Calculated properties

GGA-PBEsol gives Fe4Pd3Ni (space group I4/mmm) an atomic volume of 12.6 Å3/atom.